According to r2SCAN+rVV10, Cl6 Cs2 Hg1 Ti1 [Fm$\bar{3}$m, no. 225] has a formation energy from the elements of -1.89 eV/atom.